Calculated properties

According to r2SCAN+rVV10, a (102)-oriented InBa3As3 surface (space group Pnma, No. 62) has a surface energy γ of 0.61 J/m^2.
At the HSE06 level, chalcopyrite GaCuTe2 shows an electron complexity factor (HSE06) of 1, a minimum eigenvalue of the electron effective mass tensor at the HSE06 level of 0.13 m₀, an effective mass m* of electrons along the axis of largest mass from the HSE06 hybrid functional of 0.14 m₀, a minimum vertical separation between the two lowest conduction bands near the CBM (HSE06) of 0.10 eV, an assured Fermi surface complexity factor for electrons from HSE06 of 0.9 and an assured HSE06 electron DOS effective mass of 0.10 m₀.
According to r2SCAN+rVV10, In3CuSb2Te2 (space group P-4m2, No. 115) has an average volume per atom of 32.2 Å³/atom.
According to r2SCAN+U, NiTeO4 (space group P21/c) has an E_f of -1.22 eV atom⁻¹.
At the r2SCAN level, Zr2RhCu (space group P21/m) shows an intermediate-to-maximum principal plasma frequency ratio of 0.94, a solar absorptivity of a planar surface of 42 %, a T_vis (daylight, 10 nm thick film) of 25 %, a quasi-static Q_LSPR (−ε1/ε2) at 633 nm of 0.09, a reflectivity at 633 nm of 55 % and an absolute reflectance anisotropy between polarizations at 633 nm of 10 points.
At the r2SCAN+rVV10 level, Sr8Sb4OF2 (space group I4/mmm, No. 139) shows a calculated E_gap of 0.42 eV.
At the HSE06 level, Mg2TeO5 (space group C2/c) shows an E_f of -1.96 eV atom⁻¹.
At the r2SCAN level, wurtzite-stannite ZnCu2GeS4 shows a κL along a at 300 K (BTE, r2SCAN) of 8.95 W/m·K, a lattice contribution to the thermal conductivity along b at 300 K (Boltzmann transport, r2SCAN meta-GGA) of 7.65 W/m·K, a c-axis lattice thermal conductivity at 300 K from the Boltzmann transport equation with r2SCAN of 9.29 W/m·K, a mean free path above which phonons carry half of the heat at 300 K (Boltzmann transport, r²SCAN) of 176.5 nm, a directionally averaged lattice thermal conductivity κl at 300 K for a monoisotopic composition (Peierls–Boltzmann equation, r2SCAN) of 8.72 W/m·K and a τ_4ph⁻¹/τ_tot⁻¹ for heat-carrying modes (r2SCAN-BTE, T = 300 K) of 13.0 %.
At the r2SCAN level, Pt2CsS3 (space group R-3m, No. 166) shows a maximum directional lattice thermal conductivity at 300 K from the Boltzmann transport equation with r2SCAN of 3.74 W/m·K.
At the r2SCAN level, antifluorite Na2Te shows a shear modulus of 12 GPa and a Young's modulus (Y) of 31 GPa.
According to r2SCAN, IrZr (space group Cmcm, No. 63) has a root mean square Fermi velocity of 6.14 10⁵ m/s, an ωp,a of 5.79 eV, a plasma energy along the b direction of 2.41 eV and an ωp (E ∥ c) of 3.87 eV.
According to r2SCAN+rVV10, the (100) surface of Rb2CuBr5 (space group I4mm) has a surface energy γ of 0.24 J/m^2.
According to r2SCAN+rVV10, a (010)-oriented Cs4Sb2O5 surface (space group Cm, No. 8) has a surface energy γ of 0.47 J/m^2.
At the r2SCAN+rVV10 level, a (110)-oriented AlKTe2 surface (space group I4/mcm, No. 140) shows an ionisation energy of 3.40 eV.
At the phonons at Γ and the response to a field (r2SCAN) level, AgZn2InS4 (space group I-4) (temperature: 600, bands: hse06, carriers: electrons, doping: 19) shows a DC dielectric constant specified in the AMSET settings of 9.2 and a ħω_po of 37 meV.
At the r2SCAN+rVV10 level, HfLi2P2 (space group P-4m2, No. 115) shows an incompressibility of 59 GPa.